compound & space group & system & method & energy relative to the unstrained cell [meV/atom] & uniaxial stress, positive in tension [GPa] \\
\hline
ScIn7N8 & C2/m & -3% uniaxial strain along [001], other dimensions held & PET-OMat-S (machine-learned potential) & 11.04 & -9.548 \\
LaScTa2O8 & Cm & +2% uniaxial strain along [100], other dimensions held & MACE-MPA-0 (machine-learned potential) & 2.035 & 2.336 \\